Calculated properties

According to r2SCAN+rVV10, layered hexagonal (held flat) ZnO with Mn on 8.33% of the cation sites (stress-free, one quasi-random Zn44Mn4O48 cell) (remark: the same calculation in HSE06 missed its lab check; a structure has almost no gap, so the k-mesh may be too coarse) has a calculated VBM–CBM gap (counting any defect levels) of 0.00 eV. According to HSE06 on r2SCAN+rVV10 geometries, vacancy-compensated Nd-doped Pca2₁ HfO$_{2}$, Nd on 6.25% of cation sites and vacancies on 1.56% of O sites (film orientation (001), biaxial strain 0%, one Hf$_{30}$Nd$_{2}$O$_{63}$ SQS, switching path: uniform, via Pbcm, oxygen through the cation planes) (remark: 4f levels left out) has a calculated VBM–CBM gap (at the transition state) of 4.92 eV. According to HSE06 on r2SCAN+rVV10 geometries, rock-salt GaN co-doped with 16.7 at.% Mg and 16.7 at.% Sn (cation basis) (0 GPa, Ga$_{32}$Mg$_{8}$Sn$_{8}$N$_{48}$ quasirandom supercell, single configuration) (remark: this method missed its lab check) has a calculated VBM–CBM gap (counting any defect levels) of 2.15 eV. At the HSE06 on r2SCAN+rVV10 geometries level, a 2-QL In$_{2}$S$_{3}$ film (α-In$_{2}$Se$_{3}$ prototype) with AcBbA–BcCaB stacking and a tetrahedral–tetrahedral interface (with +2% biaxial strain applied, stacking notation starts at the bottom, capitals mark anions) (remark: not checked against measurements; a layer's own planes slip at some shifts, so it may keep its form only by symmetry) shows a calculated VBM–CBM gap of 1.74 eV. According to DFT (LDA), an antiparallel bilayer of GaSe-type AlTe in AbbA CbbC stacking (sites lettered from the bottom, anions in capitals) (remark: not checked against measurements) has a calculated VBM–CBM gap of 1.27 eV. According to HSE06 on r2SCAN+rVV10 geometries, polar orthorhombic (Pca21) Hf0.5Zr0.5O2 with Sr on 3.12% of the cation sites and compensating vacancies on 1.56% of the O sites ((001) film at -1% biaxial strain, one quasi-random Zr16Hf15SrO63 cell, uniform polarization reversal through the tetragonal structure) has a calculated VBM–CBM gap (at the transition state) of 5.45 eV. At the HSE06 on r2SCAN+rVV10 geometries level, layered hexagonal AlN co-doped with 8.33 cat% Mg and 8.33 cat% Hf, held flat (epitaxially strained to the (0001) plane of the wurtzite phase at -3% biaxial strain, single Al$_{40}$Mg$_{4}$Hf$_{4}$N$_{48}$ SQS) (remark: this method missed its lab check) shows a calculated VBM–CBM gap (counting any defect levels) of 3.23 eV. At the DFT-r2SCAN level, zb-Al$_{0.75}$Sc$_{0.25}$N:Zn,Zr with Zn on 2.08% and Zr on 2.08% of cation sites (0 GPa, Al$_{34}$Sc$_{12}$ZrZnN$_{48}$ quasirandom supercell, single configuration) (remark: the same calculation in HSE06 missed its lab check) shows a calculated VBM–CBM gap (counting any defect levels) of 2.81 eV. At the r2SCAN+rVV10 level, zinc blende ZnO with Y on 12.5% of the cation sites and compensating vacancies on 6.25% of the cation sites (stress-free, one quasi-random Zn39Y6O48 cell) (remark: the same calculation in HSE06 missed its lab check) shows a calculated VBM–CBM gap (counting any defect levels) of 1.49 eV. According to DFT-PBEsol, polar orthorhombic (Pca21) HfO2 with Li on 6.25% of the cation sites and compensating vacancies on 4.69% of the O sites (stress-free, one quasi-random Hf30Li2O61 cell) (remark: not checked against measurements) has a calculated VBM–CBM gap (counting any defect levels) of 4.03 eV. At the HSE06 on r2SCAN+rVV10 geometries level, polar orthorhombic (Pca21) ZrO2 with Nd on 6.25% of the cation sites and compensating vacancies on 1.56% of the O sites (clamped to the polar phase's (001) plane at +2% biaxial strain, in its own lowest orientation, one quasi-random Zr30Nd2O63 cell) (remark: not checked against measurements; 4f levels left out) shows a calculated VBM–CBM gap (counting any defect levels) of 4.86 eV. At the HSE06 on r2SCAN+rVV10 geometries level, Al/Ta co-substituted Hf$_{0.5}$Zr$_{0.5}$O$_{2}$ (monoclinic, P21/c) with cation fractions of 6.25% and 6.25%, respectively (in-plane lattice fixed to the polar phase's (001) plane at 0% biaxial strain, most stable orientation of this phase, one Hf$_{14}$Zr$_{14}$Al$_{2}$Ta$_{2}$O$_{64}$ special quasirandom structure) (remark: not checked against measurements) shows a calculated VBM–CBM gap (counting any defect levels) of 5.19 eV. According to r2SCAN+rVV10, a CuInP2S6-type monolayer of CuSbP2S6 (relaxed from a polar start, dipole pointing up) (remark: not checked against measurements; another form is lower than the polar one) has a calculated VBM–CBM gap of 1.97 eV. At the DFT-HSE06 level, monoclinic (P21/c) HfO2 with Al on 12.5% of the cation sites and W on 6.25% of the cation sites (stress-free, one quasi-random Hf26Al4W2O64 cell) (remark: not checked against measurements) shows a calculated VBM–CBM gap (counting any defect levels) of 4.10 eV. At the r2SCAN+rVV10 level, a 5-layer stack of InSe in AbbA BccB CaaC BccB AbbA stacking (sites labeled bottom to top, uppercase for anions and lowercase for cations) (remark: not checked against measurements) shows a calculated VBM–CBM gap of 1.10 eV. According to HSE06 on r2SCAN+rVV10 geometries, antipolar orthorhombic (Pbca) HfO2 with N on 3.12% of the anion sites and F on 3.12% of the anion sites (unstrained Hf$_{32}$O$_{60}$N$_{2}$F$_{2}$ supercell) (remark: not checked against measurements) has a calculated VBM–CBM gap (counting any defect levels) of 5.40 eV. At the HSE06 on r2SCAN+rVV10 geometries level, a bilayer of GaSe-type Ga2SSe (Se-Ga-Ga-S from the bottom) on GaSe in AbbA CbbC stacking (stacking notation starts at the bottom, capitals mark anions, common in-plane lattice imposed on the layers) (remark: not checked against measurements) shows a calculated VBM–CBM gap of 2.57 eV. According to rev-vdW-DF2, a two-layer HfSSe on ZrS$_{2}$ heterostructure in the AbC BaC stacking, with S-Hf-Se sequence from the bottom in the top layer (stacking notation starts at the bottom, capitals mark anions, common in-plane lattice imposed on the layers) (remark: not checked against measurements) has a calculated VBM–CBM gap of 0.40 eV. According to HSE06 on r2SCAN+rVV10 geometries, ZrO$_{2}$ (polar orthorhombic, No. 29) doped with Y and V on 3.12% and 3.12% of the cation sites respectively (0 GPa, Zr$_{30}$YVO$_{64}$ quasirandom supercell, single configuration) (remark: not checked against measurements) has a calculated VBM–CBM gap (counting any defect levels) of 3.21 eV. According to HSE06 on r2SCAN+rVV10 geometries, polar orthorhombic (Pca21) HfO2 with La on 6.25% of the cation sites and H on 3.12% of the anion sites (stress-free, one quasi-random Hf30La2O62H2 cell, uniform polarization reversal through the tetragonal structure) (remark: the tetragonal structure is distorted) has a calculated VBM–CBM gap (at the transition state) of 5.83 eV. At the HSE06 on r2SCAN+rVV10 geometries level, wurtzite GaN with Lu on 33.3% of the cation sites ((0001) film at -2% biaxial strain, one quasi-random Ga32Lu16N48 cell, lowest unconstrained path found for polarization reversal in 48 formula units) shows a calculated VBM–CBM gap (at the transition state) of 3.08 eV. At the rev-vdW-DF2 level, a bilayer of GaSe-type GaInSe2 (Se-In-Ga-Se from the bottom) on GaSe-type GaInSe2 (Se-Ga-In-Se from the bottom) in AbbA BaaB stacking (sites labeled bottom to top, uppercase for anions and lowercase for cations) (remark: not checked against measurements) shows a calculated VBM–CBM gap of 0.97 eV. At the HSE06 on r2SCAN+rVV10 geometries level, HfO$_{2}$:Gd,F (P21/c monoclinic) with 12.5% cation-site Gd and 6.25% anion-site F (0 GPa, Hf$_{28}$Gd$_{4}$O$_{60}$F$_{4}$ quasirandom supercell, single configuration) (remark: not checked against measurements; 4f levels left out) shows a calculated VBM–CBM gap (counting any defect levels) of 5.81 eV. At the DFT (LDA) level, vacancy-compensated Si-doped zinc-blende ZnO (Si on 2.08% and vacancies on 2.08% of cation sites) (0 GPa, Zn$_{46}$SiO$_{48}$ quasirandom supercell, single configuration) (remark: the same calculation in HSE06 missed its lab check) shows a calculated VBM–CBM gap (counting any defect levels) of 0.62 eV.